Task: estimate the r²SCAN result for a neutral Ni self-interstitial in Mg-Ni-Ga compound MgNi6Ga8 (#148) (vs. pure elements, 30 atoms/cell).
Answer: ΔEf -0.13 eV